Computed values

vdW-DF-C09 predicts that Ta$_3$NbN$_4$O$_4$ in Cm, No. 8 (+3% (001) biaxial strain) has a volume per atom of 14.0 Å³ per atom.
PET-OMat-S (machine-learned potential) predicts that InAlTe3 in P63/mmc (at 6 GPa) has a volume per atom of 29.0 Å³ per atom.
DFT-PBEsol predicts that a freestanding sheet of Sb$_2$Te$_3$ has an E$_{vac}$ − E$_{CBM}$ of 4.30 eV.
DFT-PBEsol predicts that NaZn$_2$ in P6/mmm, No. 191 (pressure: 16 GPa) has a volume per atom of 14.1 Å³ per atom.
DFT-PBE gives Cu3Au-type Cu$_3$Pt a DOS within ~0.2 eV of E$_F$ of 0.428 states/eV per atom, an isotropic shear modulus μ (Hill approximation) of 53.69 GPa, an aggregate Young's modulus Y (VRH) of 145.3 GPa, a C11 of 203.7 GPa, a C12 of 145.2 GPa and a C44 of 80.59 GPa.
MACE-MPA-0+D3(BJ) (machine-learned potential) gives Ba$_2$YTaO$_6$ in P4/mmm, No. 123 a C44 of 69.27 GPa, a ν$_{VRH}$ of 0.254, a polycrystalline longitudinal sound velocity of 5.943 km s⁻¹, an isotropic aggregate V$_S$ of 3.412 km s⁻¹ and an elastic-constant Debye temperature T$_D$ of 453.9 K.
DFT-PBEsol gives Cu$_2$ZrP$_2$ in P$\bar{3}$m1, No. 164 (ε_[0001] = +2.4%, uniaxial) a unit-cell edge length a of 3.746 Å, a cell parameter along the c axis of 6.230 Å, a mass density of 6.146 g/cm3, an avg. NN distance r$_{NN}$ of 2.351 Å, a distance from copper to the closest atom in its first coordination shell of 2.270 Å and a d$_{max}$ from Cu to its first coordination shell of 2.400 Å.
DFT-PBE predicts that Ba$_2$AlSbO$_6$ in P4/mmm, No. 123 has a calculated band gap E$_g$ of 0.41 eV.